HSE06 run on ZnPb15S32 in C2 finished: atomic volume = 24 Å^3/atom
r2SCAN+rVV10 run on Pr5Sb2Te2 in P4/nmm (remark: 4f moments left out) finished: magnetic moment per atom = 0.0 μ_B/atom